Computed values

HfSTe, ultrathin sheet, +0.5% in-plane biaxial strain / MACE-MPA-0 (machine-learned potential) / lowest optical phonon frequency at Γ (imaginary shown as negative): 96.23 1/cm
BaPdS2 [Imma] / SevenNet-0 (machine-learned potential) / lowest optical phonon frequency at Γ (imaginary shown as negative): 56.31 1/cm
cinnabar-type mercury telluride / PBE+D3 / lowest optical phonon frequency at Γ (imaginary shown as negative): 25.46 1/cm
NbSi4C5 [P3m1, no. 156] / GFN1-xTB (tight binding) / lowest optical phonon frequency at Γ (imaginary shown as negative): 78.71 1/cm
PbGe2C [P-6m2] / PW91 (remark: doubtful: differences from other cells or methods may come from unequal k-meshes, smearings or other settings) / lowest optical phonon frequency at Γ (imaginary shown as negative): 35.16 1/cm
rock-salt YSe [Fm-3m], +1.2% biaxial strain in the (001) plane / GGA-PBEsol / lowest optical phonon frequency at Γ (imaginary shown as negative): 197.8 1/cm
Ga6CuPt [P-6m2, no. 187] / PET-OMat-S (machine-learned potential) / lowest optical phonon frequency at Γ (imaginary shown as negative): -48.07 1/cm
Zn4Se3Te [Cm, no. 8] / LDA / lowest optical phonon frequency at Γ (imaginary shown as negative): 49.25 1/cm
hcp copper [P63/mmc, no. 194], (11-20)-plane biaxial strain: +2% / MACE-MPA-0 (machine-learned potential) / lowest optical phonon frequency at Γ (imaginary shown as negative): 89.98 1/cm
SnInAu [F-43m, no. 216] / GGA-PBEsol / lowest optical phonon frequency at Γ (imaginary shown as negative): 118.8 1/cm
bismoclite (bismuth oxychloride), at a pressure of 2 GPa / PBE+D3(BJ) / lowest optical phonon frequency at Γ (imaginary shown as negative): 72.41 1/cm
AgCo [P-6m2, no. 187] / PET-OMat-S (machine-learned potential) / lowest optical phonon frequency at Γ (imaginary shown as negative): 84.40 1/cm
CaCl2 (calcium chloride) [Fm-3m, no. 225] / GGA-PBEsol / lowest optical phonon frequency at Γ (imaginary shown as negative): 158.6 1/cm / mean clamped-ion dielectric constant: 3.224 / direction-averaged n(0): 1.796 / birefringence (ne − no): 0.000; vs observed: CaCl2 (Pnnm): refractive index 1.52 (at 589 nm, 298 K)
greenockite (cadmium sulfide) / GGA-PBE / lowest optical phonon frequency at Γ (imaginary shown as negative): 43.20 1/cm
α-nickel(II) sulfide / AM05 / lowest optical phonon frequency at Γ (imaginary shown as negative): 98.20 1/cm
Co3FeB4 [Cm, no. 8] / MACE-MPA-0 (machine-learned potential) / lowest optical phonon frequency at Γ (imaginary shown as negative): 121.1 1/cm
Al5Sb4Bi [R3m, no. 160] / PET-OMat-S (machine-learned potential) / lowest optical phonon frequency at Γ (imaginary shown as negative): 31.75 1/cm
ZrSiC2 [R3m, no. 160], under uniaxial strain of +2.25% in the [0001] direction / GGA-PBEsol / lowest optical phonon frequency at Γ (imaginary shown as negative): 128.5 1/cm
Hf2SnBaO6 [P4/mmm, no. 123] / GGA-PBEsol / lowest optical phonon frequency at Γ (imaginary shown as negative): -148.6 1/cm
NaLiTe [P4/nmm] / r²SCAN / lowest optical phonon frequency at Γ (imaginary shown as negative): 72.44 1/cm / mean clamped-ion dielectric constant: 4.631 / direction-averaged n(0): 2.152 / birefringence (ne − no): -0.036
TiSi2O6 [C2], +1.5% biaxial strain in the (001) plane / PET-MAD-S 1.6 (machine-learned potential) / lowest optical phonon frequency at Γ (imaginary shown as negative): 71.84 1/cm
Mg3S2Se [I4/mmm] / GGA-PBEsol / lowest optical phonon frequency at Γ (imaginary shown as negative): 89.66 1/cm
GeSi3 [P-4m2, no. 115], (100)-plane biaxial strain: +3.6% / GFN1-xTB (tight binding) / lowest optical phonon frequency at Γ (imaginary shown as negative): 109.0 1/cm
Cu2InAlO4 [P-3m1] / r²SCAN+D3(BJ) / lowest optical phonon frequency at Γ (imaginary shown as negative): 50.97 1/cm
Si2N2O [Cmc21] / GGA-PBE / lowest optical phonon frequency at Γ (imaginary shown as negative): 174.9 1/cm / mean clamped-ion dielectric constant: 3.362 / direction-averaged n(0): 1.833; vs observed: refractive index 1.855 (sinoite, at 589 nm, middle principal value)
Ga2PAs [P3m1, no. 156], +2.4% biaxial (0001) strain at constant perpendicular cell length / GGA-PBEsol / lowest optical phonon frequency at Γ (imaginary shown as negative): 66.18 1/cm
In3Sc4N7 [C2/m, no. 12] / GGA-PBEsol / lowest optical phonon frequency at Γ (imaginary shown as negative): 115.2 1/cm
Si2GeSn [P3m1, no. 156], (0001)-plane biaxial strain: +2% / r²SCAN / lowest optical phonon frequency at Γ (imaginary shown as negative): 61.42 1/cm
ZnHgPb6Te8 [P2/m, no. 10] / GFN1-xTB (tight binding) / lowest optical phonon frequency at Γ (imaginary shown as negative): 33.87 1/cm
HfSiO4 (hafnium silicate) [I41/a, no. 88], in the HfGeO4 lattice / GGA-PBEsol / lowest optical phonon frequency at Γ (imaginary shown as negative): 131.8 1/cm
Zn2STe [R3m], +1.6% biaxial strain in the (0001) plane, other dimensions held / PET-OMAD-S (machine-learned potential) / lowest optical phonon frequency at Γ (imaginary shown as negative): 51.70 1/cm
AlBP2 [P3m1, no. 156] / PET-MAD-S 1.6 (machine-learned potential) / lowest optical phonon frequency at Γ (imaginary shown as negative): 140.8 1/cm